DFT results

| Compound | Symmetry | Case | Method | Remark | Result |
|---|---|---|---|---|---|
| Cu2In4SbPTe4 | C222 | - | r²SCAN | - | average volume per atom 30.3 Å³ per atom |
| ordered Mg0.5Cd0.5Se0.25Te0.75 | Fmm2, No. 42 | - | PBEsol | without LO-TO splitting | highest phonon wavenumber at q = 0 (without LO–TO splitting) 271 cm^-1 |
| SnPdCu2 | P4/mmm, No. 123 | - | PET-OMAD-S (machine-learned potential) | - | average volume per atom 14.4 Å³ per atom |
| ordered AlAs0.25Sb0.75 | P-4m2, No. 115 | -1% uniaxial strain along [100] | TPSS | - | average volume per atom 28.0 Å³ per atom |
| NiCu2W | P4/mmm, No. 123 | - | LDA | - | density of states N(E) averaged over approximately E_F ± 0.2 eV 1.331 states/eV per atom; Fermi velocity averaged over the Fermi surface 2.515 10⁵ m/s |
| TaWMo2N4 | P-3m1 | - | HSE06 | - | density of states N(E) averaged over approximately E_F ± 0.2 eV 0.274 states/eV per atom |
| Nb2Ta2CN | P3m1, No. 156 | +2% biaxial strain in the (0001) plane | PET-MAD-S 1.6 (machine-learned potential) | - | lowest optical-branch frequency at the BZ center (negative for an imaginary mode) 48.34 cm^-1 |
| BeCaSbH | P3m1, No. 156 | - | PET-OMAD-S (machine-learned potential) | - | arithmetic mean of the Voigt and Reuss shear moduli 36.22 GPa; isotropic Young's modulus in the Voigt–Reuss–Hill (VRH) scheme 88.81 GPa; elastic tensor component C11 118.8 GPa; elastic tensor component C12 34.43 GPa; elastic tensor component C13 28.04 GPa; elastic tensor component C33 78.39 GPa |
| CdTa3 | Cmmm, No. 65 | - | r²SCAN | - | density of states N(E) averaged over approximately E_F ± 0.2 eV 0.921 states/eV per atom; Fermi velocity averaged over the Fermi surface 3.908 10⁵ m/s; arithmetic mean of the Voigt and Reuss shear moduli 50.43 GPa; isotropic Young's modulus in the Voigt–Reuss–Hill (VRH) scheme 137.1 GPa; Poisson's ratio ν_H in the Hill approximation 0.359; polycrystalline longitudinal sound velocity 3.954 km/s |
| MgB2C2 | Pnnm, No. 58 | - | r2SCAN+D3(BJ)-ATM | - | average volume per atom 9.1 Å³ per atom |
| InZnLaEu | Imm2, No. 44 | - | HSE12s | - | density of states N(E) averaged over approximately E_F ± 0.4 eV 0.579 states/eV per atom; spin polarization P close to the Fermi level 13.89 %; maximum site-projected spin moment 7.052 μ_B |
| ordered In0.25Al0.75P0.75As0.25 | Pmm2, No. 25 | -0.75% biaxial strain in the (001) plane | r²SCAN | - | strain energy 0.970 meV per atom; avg. in-plane stress (+ = tension) -0.935 GPa |